When Lu2O4Sr in Cmcm, orthorhombic is calculated with r2SCAN meta-GGA, the total magnetic moment per atom is 0.0 μB/atom.
We ran r2SCAN meta-GGA on B2Be8Cl5F17 in Pmm2, orthorhombic and found that its atomic volume is 17 Å^3/atom.
When N6TaTh2V in P2_1/c, monoclinic is calculated with r2SCAN meta-GGA, the G is 128 GPa and the Young's modulus E is 328 GPa.
We ran r2SCAN meta-GGA on the NbRe4Ta3W2(116) surface in I4/mmm, tetragonal and found that its WF is 4.5 eV.
When the Co2CuHf3InSb2(031) surface in Imm2, orthorhombic (non-spin-polarized) is calculated with r2SCAN meta-GGA (remark: may be polar), the γ_surf is 1.8 J m⁻².
When Au3TaSe4 in P-43m is calculated with r2SCAN+rVV10, the theoretical lowest direct bandgap is 1.06 eV.
When AlLaN2 in I-42d, tetragonal is calculated with r2SCAN+rVV10, the crystal density is 5.77 g/cm³, the E_compound − E_competing phases is 170 meV atom⁻¹ and the cohesion energy is 5.88 eV atom⁻¹.
When PtTe7Zn8 in F-43m, cubic is calculated with r2SCAN meta-GGA, the formation energy from the elements is -0.4 eV atom⁻¹.
We ran r2SCAN meta-GGA on the CrMg4O16RhV6(10-14) surface in R-3m, rhombohedral and found that its adsorption energy of intact CH4 (r²SCAN) is -0.29 eV.
In experiments on Al2O4Zn (Fd-3m), the formation enthalpy is -2071.1 kJ/mol (cubic, 298 K). We ran r2SCAN meta-GGA on gahnite (Al2O4Zn) and found that its formation energy from the elements is -2.9 eV atom⁻¹.
We ran r2SCAN meta-GGA on CoPd3 in Pm-3m, cubic and found that its atomic volume is 14 Å^3/atom.
When Cu2I6Th in C2/m, monoclinic is calculated with r2SCAN+rVV10, the atomic volume is 38 Å^3/atom.
When CdCu2Ge3S8 in R-3m, rhombohedral is calculated with HSE06 hybrid DFT, the theoretical lowest direct bandgap is 1.22 eV and the theoretical fundamental gap including spin–orbit effects is 0.99 eV.
We ran r2SCAN meta-GGA on Cu3Se2S in Cmcm and found that its G is 24 GPa and its Young's modulus E is 64 GPa.
We ran HSE06+D3 on NbW2S5Cl in P-3m1 and found that its theoretical lowest direct bandgap is 1.27 eV and its crystal density is 7.04 g/cm³.
We ran r2SCAN meta-GGA on SrCuSi in P63/mmc (slab: large) (remark: +0.49 eV on another face) and found that its r2SCAN adsorption energy difference (NH minus N2) is -0.25 eV.
We ran HSE06 hybrid DFT on O6OsY2 in P4_2/mnm, tetragonal and found that its theoretical E_gap is 0.8 eV.
We ran r2SCAN meta-GGA on GeMg2N4Sn in I-4, tetragonal and found that its crystal density is 4.80 g/cm³, its E_compound − E_competing phases is 34 meV atom⁻¹ and its cohesion energy is 4.30 eV atom⁻¹.
When Ce3ON3 in I-43m is calculated with r2SCAN meta-GGA, the G is 32 GPa and the Young's modulus E is 86 GPa.
When Ba3F12Y2 in P4/mbm, tetragonal is calculated with r2SCAN meta-GGA, the G is 23 GPa and the Young's modulus E is 61 GPa.
We ran r2SCAN meta-GGA on Hf5N8NbSc2 in P6_3/mmc, hexagonal and found that its compression modulus is 266 GPa.
We ran RPA, on RPBE's structures on the (001) surface of Ca8Ni3Au5 in Cmm2 (sites: 2) and found that its CO adsorption energy (RPA) is -1.40 eV.
We ran r2SCAN meta-GGA on Ge2O4Sn in Pbam, orthorhombic and found that its compression modulus is 78 GPa.
We ran r2SCAN+D4 on FH3NO2V in Pc, monoclinic and found that its compression modulus is 33 GPa.